Computed values

Sn(NMe2)4 adsorbed on TiN(111), with a full layer of NH in the places of the next N, coverage 1.08 per nm², intact
functional: rev-vdW-DF2
remark: not checked against measurements; an idealized termination
E_ads (negative for stable adsorption): -0.76 eV

amorphous InGaZnO₄ with 6.9 OH/nm², reaction O-H* + O-Ti(OiPr)3* → (O)2Ti(OiPr)2* + iPrOH (later ligand exchange; following O-H* + Ti(OiPr)4 → O-Ti(OiPr)3* + iPrOH; the grafted Ti is bonded to one O and one OH of the surface), lateral cell area of 1.16 nm²
functional: r2SCAN+rVV10
remark: one patch of a glass that a learned potential made
transition-state interatomic distance of the H–O bond made in the reaction: 1.77 Å
transition-state interatomic distance of the O–H bond broken in the reaction: 0.99 Å
transition-state interatomic distance of the Ga–O bond broken in the reaction: 2.41 Å
transition-state interatomic distance of the Ti–O bond broken in the reaction: 4.33 Å
lower bound on the magnitude of the imaginary frequency at the transition state: 77 cm⁻¹

reaction CNH* → NH* + C* on Al-terminated θ-CuAl₂(001)
functional: harmonic transition-state theory on rev-vdW-DF2
remark: this method missed its lab check on barriers
log10 of the rate constant of the forward reaction in s⁻¹ at 200 °C: 3.1
log10 of the rate constant of the forward reaction in s⁻¹ at 300 °C: 4.9
log10 of the rate constant of the forward reaction in s⁻¹ at 400 °C: 6.1
common logarithm of the rate constant of the back reaction in s⁻¹ per site, at 300 °C and unit coverages: -6.7

single gas-phase pair of neutral Be and W atoms, lowest unrestricted SCF solution located
functional: scalar-relativistic ωB97M-V
remark: unlike r2SCAN's
net number of unpaired electrons at 0.25 Å: 2
net number of unpaired electrons at 0.3 Å: 2
net number of unpaired electrons at 0.35 Å: 2

AsGaIn≡As• near Al₂O₃ on As-terminated In₀.₅Ga₀.₅As(001), 1.3 Å into the In0.5Ga0.5As from interface 1, the upper As-terminated (001) face of In0.5Ga0.5As against Al2O3, total charge 0, reaction: As• + H2 → As-H + H
functional: r2SCAN meta-GGA
remark: one path at one site in one model; the released atom ends up bonded, not free; the reactants have a lower arrangement; not checked against measurements
energy barrier from the initial state to the transition state: 0.98 eV

(Ga, Ta)-codoped t-Hf₀.₅Zr₀.₅O₂ (P42/nmc) with dopants on 6.25% and 6.25% of cation sites, respectively, fully relaxed Hf₁₄Zr₁₄Ga₂Ta₂O₆₄ supercell, one special quasi-random structure
functional: HSE06 on r2SCAN+rVV10 geometries
remark: not checked against measurements
HOMO offset relative to the polar orthorhombic Pca2_1 phase, with levels aligned at the anions: -0.09 eV
CBM relative to the polar Pca21 phase's CBM, anion-aligned: -0.06 eV

surface scission of the Al–N(CH₃)₃ bond, Al(N(CH₃)₃)* → Al* + N(CH₃)₃*, on NiAl(110) with mixed Al/Ni termination
functional: r2SCAN+rVV10//rev-vdW-DF2
remark: this method puts whole depositions too far uphill
ΔEr (each adsorbed species calculated separately): 0.61 eV

amorphous In₂O₃, In atom (with a share of the trapped electrons; neighbours O at 2.05, 2.07 and 2.29 Å; nearest metal In at 2.87 Å; 1.62 Å from the defect) at an O vacancy (charge 0; the missing O was bonded to 4 In; nearest metals In at 1.6 Å, In at 1.8 Å, In at 2.2 Å, In at 2.5 Å and In at 3.6 Å)
functional: r2SCAN meta-GGA
remark: not checked against measurements; a learned potential made the glass; with the core hole its sign may differ
initial-state indium 1s core-electron binding energy minus its mean value in the film without defects: 0.29 eV
initial-state contribution to the In 1s binding energy shift, referenced to the same atom with no defect present: 0.33 eV

gaseous BH2(CF3)⁺, doublet, cation of: (trifluoromethyl)borane
functional: ωB97X-D3(BJ)
distance from central B to ligand H: 1.181 Å
R_B–C: 2.028 Å
angle between the B–C and B–H bonds: 104 °
H–B–H valence angle: 152 °

Sigma 17 (530)[001] symmetrical tilt GB in MgO with the NaCl structure
functional: r2SCAN meta-GGA
remark: from thin grains and few k-points, so it can be tenths of an eV off; a lower structure may exist
theoretical band gap: 3.95 eV

monoclinic ZrO₂ of space group P21/c doped with Gd (12.5% of cation sites) and Si (6.25% of cation sites), compensated by vacancies on 3.12% of O sites, fully relaxed Zr₂₆Gd₄Si₂O₆₂ supercell, one special quasi-random structure
functional: r2SCAN meta-GGA
remark: not checked against measurements; the polar phase is strongly distorted
relative energy (polar Pca2_1 phase = 0): -6.8 meV per formula unit

O vacancy in the vicinity of the a-Al₂O₃/a-ZrO₂ interface, 1.9 Å into the amorphous Al2O3 from interface 1, total charge +1, reaction: H in the O vacancy → the vacancy + H on a nearby anion
functional: HSE06 + transition-state theory with a kT/h prefactor
remark: one path at one site in one model; the products have a lower arrangement; not checked against measurements
log10 kr (s⁻¹, ZPE-corrected, T = 125 °C): -0.7
log10 kr (s⁻¹, ZPE-corrected, T = 400 °C): 5.1